| Formula | Space group | Functional | Volume [Å³/atom] |
|---|---|---|---|
| Nb4Sn2TiW | #115 | DFT-r2SCAN | 18.1 |